Relaxed structures from a DFT study of Al(N(CH3)2)2(Me-amd) adsorbed on Al/Cu-terminated η2-CuAl(001) (axes b < c < a)

They can include metastable forms and reference structures, such as a clean host or a free molecule. Learned potentials proposed many of the starting structures, and made any amorphous part.

A slab (Al73C8Cu66H21N4), relaxed in rev-vdW-DF2 with the first 96 atoms held:
172
Lattice="12.7364 0 0 -3.9308 11.6078 0 0 0 30" pbc="T T F"
Al 2.988 1.012 6
Al 9.356 1.012 6
Cu 0.957 2.48 6.026
Cu 7.325 2.48 6.026
Al 1.677 4.881 6
Al 8.045 4.881 6
Cu -0.354 6.35 6.026
Cu 6.015 6.35 6.026
Al 0.367 8.75 6
Al 6.735 8.75 6
Cu -1.664 10.219 6.026
Cu 4.704 10.219 6.026
Al 0.236 0.08 6.053
Al 6.604 0.08 6.053
Al -1.074 3.949 6.053
Al 5.294 3.949 6.053
Al -2.385 7.819 6.053
Al 3.984 7.819 6.053
Cu 3.058 3.192 7.314
Cu 9.426 3.192 7.314
Cu 1.748 7.061 7.314
Cu 8.116 7.061 7.314
Cu 0.438 10.931 7.314
Cu 6.806 10.931 7.314
Cu 5.284 1.789 7.399
Cu 11.652 1.789 7.399
Cu 3.973 5.659 7.399
Cu 10.341 5.659 7.399
Cu 2.663 9.528 7.399
Cu 9.031 9.528 7.399
Al 0.909 2.464 8.638
Al 7.277 2.464 8.638
Al -0.401 6.334 8.638
Al 5.967 6.334 8.638
Al -1.711 10.203 8.638
Al 4.657 10.203 8.638
Al 3.487 1.181 8.86
Al 9.855 1.181 8.86
Al 2.177 5.05 8.86
Al 8.545 5.05 8.86
Al 0.866 8.919 8.86
Al 7.235 8.919 8.86
Al 4.754 3.767 9.083
Al 11.123 3.767 9.083
Al 3.444 7.636 9.083
Al 9.812 7.636 9.083
Al 2.134 11.505 9.083
Al 8.502 11.505 9.083
Cu 1.69 0.572 10.321
Cu 8.059 0.572 10.321
Cu 0.38 4.442 10.321
Cu 6.748 4.442 10.321
Cu -0.93 8.311 10.321
Cu 5.438 8.311 10.321
Cu 2.605 3.039 10.406
Cu 8.974 3.039 10.406
Cu 1.295 6.908 10.406
Cu 7.663 6.908 10.406
Cu -0.015 10.777 10.406
Cu 6.353 10.777 10.406
Al 3.986 1.35 11.72
Al 10.354 1.35 11.72
Al 0.37 2.282 11.668
Al 6.738 2.282 11.668
Cu 4.707 3.75 11.694
Cu 11.075 3.75 11.694
Al 2.676 5.219 11.72
Al 9.044 5.219 11.72
Al -0.941 6.151 11.668
Al 5.427 6.151 11.668
Cu 3.397 7.62 11.694
Cu 9.765 7.62 11.694
Al 1.366 9.088 11.72
Al 7.734 9.088 11.72
Al -2.251 10.02 11.668
Al 4.117 10.02 11.668
Cu 2.086 11.489 11.694
Cu 8.455 11.489 11.694
Cu 1.75 0.593 12.982
Cu 8.119 0.593 12.982
Cu 0.44 4.462 12.982
Cu 6.808 4.462 12.982
Cu -0.87 8.331 12.982
Cu 5.498 8.331 12.982
Cu 2.666 3.059 13.067
Cu 9.034 3.059 13.067
Cu 1.355 6.928 13.067
Cu 7.723 6.928 13.067
Cu 0.045 10.798 13.067
Cu 6.413 10.798 13.067
Al 4.659 3.734 14.305
Al 11.028 3.734 14.305
Al 3.349 7.604 14.305
Al 9.717 7.604 14.305
Al 2.039 11.473 14.305
Al 8.407 11.473 14.305
Al 0.845 2.453 14.546
Al 4.568 10.172 14.518
Al 7.212 2.433 14.563
Al -0.409 6.322 14.616
Al 5.905 6.313 14.551
Al -1.739 10.19 14.583
Al 3.437 1.191 14.738
Al 0.84 8.913 14.701
Al 9.783 1.145 14.788
Al 2.122 5.001 14.773
Al 8.485 5.032 14.78
Al 7.162 8.907 14.779
Cu 5.448 1.782 16.119
Cu 11.806 1.84 16.068
Cu 4.118 5.703 16.077
Cu 10.507 5.716 16.105
Cu 2.797 9.607 16.057
Cu 9.183 9.579 16.084
Cu 1.217 0.404 16.161
Cu 7.569 0.396 16.201
Cu -0.108 4.332 16.229
Cu 6.264 4.266 16.166
Cu -1.429 8.128 16.156
Cu 4.941 8.139 16.18
Al 10.284 3.471 17.04
Al 3.971 3.475 17.118
Al 8.996 7.349 17.085
Al 2.606 7.374 17.106
Cu 0.664 8.851 17.134
Cu 3.34 1.071 17.217
Al 5.107 10.341 17.243
Al 7.749 11.25 17.168
Cu 9.691 1.113 17.307
Al 1.341 2.603 17.291
Cu 2.004 5.004 17.285
Cu 8.354 4.982 17.294
Al 6.358 6.464 17.337
Cu 7.064 8.855 17.294
Al 7.663 2.586 17.355
Al -1.41 10.325 17.468
Al 1.447 11.216 17.49
Al -0.018 6.541 17.689
H 11.032 4.764 19.11
H -2.136 8.003 19.413
Al 0.338 9.441 19.356
H 3.163 9.409 19.449
N -1.539 10.049 19.488
N -0.332 6.239 19.649
N 1.653 10.909 19.553
H 9.273 9.162 19.721
H 3.776 11.072 19.689
H 2.512 0.533 19.844
H 4.464 1.07 19.932
H -0.237 4.095 19.86
C -0.957 4.93 19.899
C -2.404 8.935 19.935
C 2.97 10.366 19.958
H -3.023 11.436 20.112
H 6.215 1.23 20.179
C -1.939 11.257 20.234
C 5.354 0.55 20.311
C 0.193 6.843 20.722
N 0.526 8.15 20.748
H -1.5 4.91 20.855
H -2.292 8.762 21.022
H 3.02 10.202 21.049
H -1.728 11.148 21.315
H 5.233 0.36 21.394
H 0.585 4.977 21.737
H 0.916 9.828 21.945
C 0.43 6.033 21.978
C 0.911 8.733 22.039
H 1.921 8.431 22.366
H 1.319 6.395 22.507
H -0.42 6.099 22.676
H 0.196 8.481 22.839

A slab (Al73C8Cu66H21N4), relaxed in rev-vdW-DF2 with the first 96 atoms held:
172
Lattice="12.7364 0 0 -3.9308 11.6078 0 0 0 30" pbc="T T F"
Al 2.988 1.012 6
Al 9.356 1.012 6
Cu 0.957 2.48 6.026
Cu 7.325 2.48 6.026
Al 1.677 4.881 6
Al 8.045 4.881 6
Cu -0.354 6.35 6.026
Cu 6.015 6.35 6.026
Al 0.367 8.75 6
Al 6.735 8.75 6
Cu -1.664 10.219 6.026
Cu 4.704 10.219 6.026
Al 0.236 0.08 6.053
Al 6.604 0.08 6.053
Al -1.074 3.949 6.053
Al 5.294 3.949 6.053
Al -2.385 7.819 6.053
Al 3.984 7.819 6.053
Cu 3.058 3.192 7.314
Cu 9.426 3.192 7.314
Cu 1.748 7.061 7.314
Cu 8.116 7.061 7.314
Cu 0.438 10.931 7.314
Cu 6.806 10.931 7.314
Cu 5.284 1.789 7.399
Cu 11.652 1.789 7.399
Cu 3.973 5.659 7.399
Cu 10.341 5.659 7.399
Cu 2.663 9.528 7.399
Cu 9.031 9.528 7.399
Al 0.909 2.464 8.638
Al 7.277 2.464 8.638
Al -0.401 6.334 8.638
Al 5.967 6.334 8.638
Al -1.711 10.203 8.638
Al 4.657 10.203 8.638
Al 3.487 1.181 8.86
Al 9.855 1.181 8.86
Al 2.177 5.05 8.86
Al 8.545 5.05 8.86
Al 0.866 8.919 8.86
Al 7.235 8.919 8.86
Al 4.754 3.767 9.083
Al 11.123 3.767 9.083
Al 3.444 7.636 9.083
Al 9.812 7.636 9.083
Al 2.134 11.505 9.083
Al 8.502 11.505 9.083
Cu 1.69 0.572 10.321
Cu 8.059 0.572 10.321
Cu 0.38 4.442 10.321
Cu 6.748 4.442 10.321
Cu -0.93 8.311 10.321
Cu 5.438 8.311 10.321
Cu 2.605 3.039 10.406
Cu 8.974 3.039 10.406
Cu 1.295 6.908 10.406
Cu 7.663 6.908 10.406
Cu -0.015 10.777 10.406
Cu 6.353 10.777 10.406
Al 3.986 1.35 11.72
Al 10.354 1.35 11.72
Al 0.37 2.282 11.668
Al 6.738 2.282 11.668
Cu 4.707 3.75 11.694
Cu 11.075 3.75 11.694
Al 2.676 5.219 11.72
Al 9.044 5.219 11.72
Al -0.941 6.151 11.668
Al 5.427 6.151 11.668
Cu 3.397 7.62 11.694
Cu 9.765 7.62 11.694
Al 1.366 9.088 11.72
Al 7.734 9.088 11.72
Al -2.251 10.02 11.668
Al 4.117 10.02 11.668
Cu 2.086 11.489 11.694
Cu 8.455 11.489 11.694
Cu 1.75 0.593 12.982
Cu 8.119 0.593 12.982
Cu 0.44 4.462 12.982
Cu 6.808 4.462 12.982
Cu -0.87 8.331 12.982
Cu 5.498 8.331 12.982
Cu 2.666 3.059 13.067
Cu 9.034 3.059 13.067
Cu 1.355 6.928 13.067
Cu 7.723 6.928 13.067
Cu 0.045 10.798 13.067
Cu 6.413 10.798 13.067
Al 4.659 3.734 14.305
Al 11.028 3.734 14.305
Al 3.349 7.604 14.305
Al 9.717 7.604 14.305
Al 2.039 11.473 14.305
Al 8.407 11.473 14.305
Al 7.165 2.418 14.512
Al 0.849 2.447 14.552
Al -0.431 6.312 14.584
Al 5.91 6.315 14.557
Al -1.721 10.199 14.604
Al 4.59 10.183 14.555
Al 0.849 8.914 14.695
Al 3.436 1.19 14.757
Al 9.779 1.168 14.784
Al 2.124 5.008 14.754
Al 8.488 5.006 14.784
Al 7.165 8.904 14.769
Cu 5.456 1.746 16.139
Cu 11.804 1.842 16.065
Cu 4.121 5.703 16.074
Cu 10.51 5.705 16.1
Cu 2.79 9.638 16.077
Cu 9.18 9.585 16.07
Cu 1.219 0.394 16.189
Cu 7.585 0.399 16.181
Cu -0.103 4.305 16.234
Cu 6.264 4.265 16.166
Cu -1.429 8.137 16.164
Cu 4.927 8.148 16.187
Al 8.959 7.348 17.008
Al 3.977 3.458 17.105
Al 2.597 7.388 17.083
Cu 0.674 8.909 17.126
Al 7.725 11.239 17.139
Al 7.765 2.623 17.194
Al 10.381 3.504 17.183
Cu 2.019 4.991 17.248
Cu 3.346 1.05 17.252
Cu 9.71 1.116 17.303
Al 1.348 2.589 17.309
Cu 8.373 4.992 17.3
Al 6.348 6.458 17.346
Cu 7.036 8.861 17.273
Al 5.05 10.341 17.343
Al -0.025 6.492 17.533
Al -1.418 10.316 17.527
Al 1.422 11.175 17.664
H 6.126 1.775 19.103
H 9.592 8.341 19.335
Al -0.019 8.747 19.329
H 10.372 6.463 19.536
N -1.651 9.848 19.52
N -0.253 6.787 19.581
N 1.955 11.367 19.593
H 7.599 1.053 19.8
H 8.976 9.924 19.818
C 6.497 1.071 19.864
C -2.915 9.224 19.945
H 0.996 5.096 19.963
H 1.84 6.66 20.011
H -0.555 11.605 20.049
H -1.41 5.068 20.056
C -1.484 6.17 20.121
H 1.612 0.139 20.214
C 0.899 6.152 20.272
C -1.461 11.063 20.35
C 1.906 10.538 20.642
N 1.113 9.447 20.697
H 6.192 1.473 20.843
H -2.87 8.917 21.008
H -1.644 6.44 21.181
H 0.765 6.182 21.366
H -1.391 10.798 21.422
H 3.675 11.369 21.559
C 2.761 10.843 21.853
H 0.025 8.183 21.969
C 0.911 8.833 22.015
H 1.758 8.205 22.341
H 3.048 9.919 22.367
H 2.23 11.478 22.581
H 0.715 9.585 22.795

A slab (Al73C8Cu66H21N4), relaxed in rev-vdW-DF2 with the first 96 atoms held:
172
Lattice="12.7364 0 0 -3.9308 11.6078 0 0 0 30" pbc="T T F"
Al 2.988 1.012 6
Al 9.356 1.012 6
Cu 0.957 2.48 6.026
Cu 7.325 2.48 6.026
Al 1.677 4.881 6
Al 8.045 4.881 6
Cu -0.354 6.35 6.026
Cu 6.015 6.35 6.026
Al 0.367 8.75 6
Al 6.735 8.75 6
Cu -1.664 10.219 6.026
Cu 4.704 10.219 6.026
Al 0.236 0.08 6.053
Al 6.604 0.08 6.053
Al -1.074 3.949 6.053
Al 5.294 3.949 6.053
Al -2.385 7.819 6.053
Al 3.984 7.819 6.053
Cu 3.058 3.192 7.314
Cu 9.426 3.192 7.314
Cu 1.748 7.061 7.314
Cu 8.116 7.061 7.314
Cu 0.438 10.931 7.314
Cu 6.806 10.931 7.314
Cu 5.284 1.789 7.399
Cu 11.652 1.789 7.399
Cu 3.973 5.659 7.399
Cu 10.341 5.659 7.399
Cu 2.663 9.528 7.399
Cu 9.031 9.528 7.399
Al 0.909 2.464 8.638
Al 7.277 2.464 8.638
Al -0.401 6.334 8.638
Al 5.967 6.334 8.638
Al -1.711 10.203 8.638
Al 4.657 10.203 8.638
Al 3.487 1.181 8.86
Al 9.855 1.181 8.86
Al 2.177 5.05 8.86
Al 8.545 5.05 8.86
Al 0.866 8.919 8.86
Al 7.235 8.919 8.86
Al 4.754 3.767 9.083
Al 11.123 3.767 9.083
Al 3.444 7.636 9.083
Al 9.812 7.636 9.083
Al 2.134 11.505 9.083
Al 8.502 11.505 9.083
Cu 1.69 0.572 10.321
Cu 8.059 0.572 10.321
Cu 0.38 4.442 10.321
Cu 6.748 4.442 10.321
Cu -0.93 8.311 10.321
Cu 5.438 8.311 10.321
Cu 2.605 3.039 10.406
Cu 8.974 3.039 10.406
Cu 1.295 6.908 10.406
Cu 7.663 6.908 10.406
Cu -0.015 10.777 10.406
Cu 6.353 10.777 10.406
Al 3.986 1.35 11.72
Al 10.354 1.35 11.72
Al 0.37 2.282 11.668
Al 6.738 2.282 11.668
Cu 4.707 3.75 11.694
Cu 11.075 3.75 11.694
Al 2.676 5.219 11.72
Al 9.044 5.219 11.72
Al -0.941 6.151 11.668
Al 5.427 6.151 11.668
Cu 3.397 7.62 11.694
Cu 9.765 7.62 11.694
Al 1.366 9.088 11.72
Al 7.734 9.088 11.72
Al -2.251 10.02 11.668
Al 4.117 10.02 11.668
Cu 2.086 11.489 11.694
Cu 8.455 11.489 11.694
Cu 1.75 0.593 12.982
Cu 8.119 0.593 12.982
Cu 0.44 4.462 12.982
Cu 6.808 4.462 12.982
Cu -0.87 8.331 12.982
Cu 5.498 8.331 12.982
Cu 2.666 3.059 13.067
Cu 9.034 3.059 13.067
Cu 1.355 6.928 13.067
Cu 7.723 6.928 13.067
Cu 0.045 10.798 13.067
Cu 6.413 10.798 13.067
Al 4.659 3.734 14.305
Al 11.028 3.734 14.305
Al 3.349 7.604 14.305
Al 9.717 7.604 14.305
Al 2.039 11.473 14.305
Al 8.407 11.473 14.305
Al 0.845 2.454 14.546
Al 4.568 10.172 14.518
Al 7.212 2.433 14.563
Al -0.409 6.322 14.616
Al 5.905 6.312 14.551
Al -1.739 10.19 14.583
Al 3.437 1.191 14.738
Al 0.84 8.912 14.701
Al 9.783 1.145 14.788
Al 2.122 5.001 14.773
Al 8.485 5.032 14.78
Al 7.161 8.907 14.78
Cu 5.447 1.782 16.119
Cu 11.806 1.84 16.069
Cu 4.118 5.703 16.077
Cu 10.506 5.716 16.105
Cu 2.797 9.608 16.057
Cu 9.183 9.579 16.084
Cu 1.217 0.404 16.162
Cu 7.569 0.396 16.2
Cu -0.109 4.332 16.23
Cu 6.264 4.266 16.166
Cu -1.429 8.128 16.156
Cu 4.941 8.139 16.18
Al 10.283 3.471 17.04
Al 3.971 3.476 17.118
Al 8.996 7.349 17.086
Al 2.605 7.374 17.105
Cu 0.663 8.851 17.134
Cu 3.339 1.071 17.217
Al 5.107 10.341 17.243
Al 7.748 11.25 17.168
Cu 9.691 1.113 17.307
Al 1.341 2.603 17.291
Cu 2.004 5.004 17.285
Cu 8.354 4.982 17.294
Al 6.357 6.464 17.337
Cu 7.064 8.855 17.294
Al 7.663 2.586 17.356
Al -1.411 10.325 17.468
Al 1.446 11.216 17.489
Al -0.018 6.542 17.69
H 11.037 4.761 19.107
H -2.138 8.004 19.414
Al 0.337 9.441 19.356
H 3.163 9.409 19.448
N -1.539 10.049 19.488
N -0.332 6.241 19.65
N 1.653 10.91 19.553
H 9.272 9.163 19.723
H 3.776 11.072 19.691
H 2.512 0.534 19.845
H 4.464 1.07 19.931
H -0.236 4.098 19.872
C -0.958 4.933 19.901
C -2.405 8.936 19.935
C 2.969 10.366 19.959
H -3.024 11.436 20.114
H 6.214 1.232 20.177
C -1.939 11.258 20.236
C 5.353 0.551 20.309
C 0.191 6.845 20.723
N 0.524 8.153 20.75
H -1.508 4.917 20.854
H -2.292 8.763 21.023
H 3.018 10.2 21.049
H -1.728 11.148 21.316
H 5.233 0.362 21.393
H 0.582 4.98 21.74
H 0.907 9.831 21.947
C 0.427 6.036 21.98
C 0.903 8.737 22.043
H 1.912 8.436 22.374
H 1.314 6.399 22.511
H -0.425 6.103 22.676
H 0.185 8.485 22.84

A slab (Al73C8Cu66H21N4), relaxed in rev-vdW-DF2 with the first 96 atoms held:
172
Lattice="12.7364 0 0 -3.9308 11.6078 0 0 0 30" pbc="T T F"
Al 2.988 1.012 6
Al 9.356 1.012 6
Cu 0.957 2.48 6.026
Cu 7.325 2.48 6.026
Al 1.677 4.881 6
Al 8.045 4.881 6
Cu -0.354 6.35 6.026
Cu 6.015 6.35 6.026
Al 0.367 8.75 6
Al 6.735 8.75 6
Cu -1.664 10.219 6.026
Cu 4.704 10.219 6.026
Al 0.236 0.08 6.053
Al 6.604 0.08 6.053
Al -1.074 3.949 6.053
Al 5.294 3.949 6.053
Al -2.385 7.819 6.053
Al 3.984 7.819 6.053
Cu 3.058 3.192 7.314
Cu 9.426 3.192 7.314
Cu 1.748 7.061 7.314
Cu 8.116 7.061 7.314
Cu 0.438 10.931 7.314
Cu 6.806 10.931 7.314
Cu 5.284 1.789 7.399
Cu 11.652 1.789 7.399
Cu 3.973 5.659 7.399
Cu 10.341 5.659 7.399
Cu 2.663 9.528 7.399
Cu 9.031 9.528 7.399
Al 0.909 2.464 8.638
Al 7.277 2.464 8.638
Al -0.401 6.334 8.638
Al 5.967 6.334 8.638
Al -1.711 10.203 8.638
Al 4.657 10.203 8.638
Al 3.487 1.181 8.86
Al 9.855 1.181 8.86
Al 2.177 5.05 8.86
Al 8.545 5.05 8.86
Al 0.866 8.919 8.86
Al 7.235 8.919 8.86
Al 4.754 3.767 9.083
Al 11.123 3.767 9.083
Al 3.444 7.636 9.083
Al 9.812 7.636 9.083
Al 2.134 11.505 9.083
Al 8.502 11.505 9.083
Cu 1.69 0.572 10.321
Cu 8.059 0.572 10.321
Cu 0.38 4.442 10.321
Cu 6.748 4.442 10.321
Cu -0.93 8.311 10.321
Cu 5.438 8.311 10.321
Cu 2.605 3.039 10.406
Cu 8.974 3.039 10.406
Cu 1.295 6.908 10.406
Cu 7.663 6.908 10.406
Cu -0.015 10.777 10.406
Cu 6.353 10.777 10.406
Al 3.986 1.35 11.72
Al 10.354 1.35 11.72
Al 0.37 2.282 11.668
Al 6.738 2.282 11.668
Cu 4.707 3.75 11.694
Cu 11.075 3.75 11.694
Al 2.676 5.219 11.72
Al 9.044 5.219 11.72
Al -0.941 6.151 11.668
Al 5.427 6.151 11.668
Cu 3.397 7.62 11.694
Cu 9.765 7.62 11.694
Al 1.366 9.088 11.72
Al 7.734 9.088 11.72
Al -2.251 10.02 11.668
Al 4.117 10.02 11.668
Cu 2.086 11.489 11.694
Cu 8.455 11.489 11.694
Cu 1.75 0.593 12.982
Cu 8.119 0.593 12.982
Cu 0.44 4.462 12.982
Cu 6.808 4.462 12.982
Cu -0.87 8.331 12.982
Cu 5.498 8.331 12.982
Cu 2.666 3.059 13.067
Cu 9.034 3.059 13.067
Cu 1.355 6.928 13.067
Cu 7.723 6.928 13.067
Cu 0.045 10.798 13.067
Cu 6.413 10.798 13.067
Al 4.659 3.734 14.305
Al 11.028 3.734 14.305
Al 3.349 7.604 14.305
Al 9.717 7.604 14.305
Al 2.039 11.473 14.305
Al 8.407 11.473 14.305
Al -0.484 6.295 14.494
Al 5.92 6.315 14.54
Al 4.601 10.188 14.53
Al 7.221 2.443 14.555
Al -1.798 10.237 14.59
Al 0.915 2.389 14.669
Al 2.124 5.061 14.716
Al 0.833 8.871 14.718
Al 3.404 1.154 14.814
Al 9.811 1.163 14.753
Al 8.478 5.024 14.782
Al 7.197 8.917 14.75
Cu 4.136 5.703 16.038
Cu 2.831 9.581 16.045
Cu 11.806 1.793 16.142
Cu 5.41 1.861 16.079
Cu -0.068 4.251 16.138
Cu 10.501 5.707 16.066
Cu 4.976 8.147 16.119
Cu -1.394 8.168 16.102
Cu 7.548 0.412 16.157
Cu 6.27 4.282 16.165
Cu 9.171 9.652 16.156
Cu 1.137 0.432 16.58
Al 10.304 3.483 17.067
Al 9.006 7.364 17.056
Al 1.316 11.241 17.081
Cu 9.627 1.126 17.229
Al 3.946 3.511 17.165
Cu 2.042 5.036 17.192
Al 0.077 6.505 17.167
Al 2.751 7.39 17.166
Cu 0.773 8.833 17.196
Cu 7.048 8.835 17.226
Al 7.645 2.601 17.343
Cu 8.37 4.993 17.305
Al 6.351 6.461 17.331
Al 5.081 10.343 17.265
Cu 3.293 1.161 17.364
Al -1.227 10.232 17.433
Al 7.692 11.246 17.506
Al 1.227 2.742 17.707
H -0.672 4.544 19.026
Al 1.247 0.161 19.169
H -2.879 8.528 19.338
N -1.555 10.19 19.454
N 8.142 11.377 19.484
H 11.527 1.829 19.598
N 0.775 3.15 19.62
H 8.093 9.253 19.709
H -1.209 8.126 19.779
H 0.513 9.773 19.763
C 0.001 4.372 19.878
C -2.014 8.869 19.922
H 0.071 11.492 19.946
H 0.631 5.273 19.976
H 10.257 0.687 20.094
C 11.342 0.888 20.127
C -0.266 10.463 20.14
C 7.773 10.158 20.238
H 6.675 10.103 20.333
N 1.6 1.268 20.702
C 1.274 2.565 20.713
H -0.626 4.263 20.778
H -2.291 8.889 20.992
H 11.647 0.999 21.185
H -0.362 10.308 21.226
H 8.207 10.17 21.255
H 1.577 4.427 21.757
H -2.154 11.155 21.881
C 1.902 0.632 21.985
C 1.459 3.362 21.982
H 2.934 0.818 22.328
H 2.352 3.02 22.52
H 0.6 3.255 22.663
H 1.209 0.961 22.775
